Simulation summary

1. pair of neutral I and Pt atoms in vacuum, lowest state found, referenced to the free atoms: scalar-relativistic CCSD(T) (remark: not checked against measurements; lacks spin-orbit coupling, which matters here) E_int at R = 1.2 Å 138.7 eV, E_int at R = 1.3 Å 88.48 eV, E_int at R = 1.4 Å 55.65 eV, E_int at R = 1.5 Å 34.47 eV, E_int at R = 1.6 Å 20.70 eV, E_int at R = 1.8 Å 5.928 eV
2. the gas-phase dissociative ionization e⁻ + BMe2(SiCl3) → BMe(SiCl3)⁺ + CH3 + 2 e⁻: r²SCAN-D4//ωB97X-D3(BJ) (remark: not checked against measurements) thermochemical threshold at 0 K 11.12 eV